Q: What does SOGGA give for La2S2Po (P-3m1)?
A: The G_VRH is 24.34 GPa, the isotropic Young's modulus in the Voigt–Reuss–Hill (VRH) scheme is 64.00 GPa, the elastic tensor component C11 is 87.22 GPa and the elastic tensor component C12 is 52.09 GPa.

Q: What does PET-OMat-S (machine-learned potential) give for La3Ag2Ga4 (C2/m)?
A: The G_VRH is 33.14 GPa, the isotropic Young's modulus in the Voigt–Reuss–Hill (VRH) scheme is 83.71 GPa, the Poisson's ratio from the Hill-averaged bulk and shear moduli is 0.263, the longitudinal wave velocity of the polycrystalline aggregate is 3.839 km/s, the transverse sound velocity vt of the polycrystalline aggregate is 2.177 km/s and the elastic Debye temperature θD is 249.7 K.

Task: estimate the MACE-MPA-0 (machine-learned potential) result for Cu2SiSeTe2 (Cmc21).
Answer: G_VRH 17.37 GPa, isotropic Young's modulus in the Voigt–Reuss–Hill (VRH) scheme 46.45 GPa, highest Gamma-point phonon wavenumber of the calculated cell 321.2 1/cm, Poisson's ratio from the Hill-averaged bulk and shear moduli 0.337, longitudinal wave velocity of the polycrystalline aggregate 3.603 km/s and transverse sound velocity vt of the polycrystalline aggregate 1.786 km/s

Task: estimate the PET-OMat-S (machine-learned potential) result for Pd5Zn6 (C2/m).
Answer: G_VRH 33.84 GPa, isotropic Young's modulus in the Voigt–Reuss–Hill (VRH) scheme 92.43 GPa, Poisson's ratio from the Hill-averaged bulk and shear moduli 0.365, longitudinal wave velocity of the polycrystalline aggregate 4.179 km/s, transverse sound velocity vt of the polycrystalline aggregate 1.924 km/s and elastic Debye temperature θD 260.2 K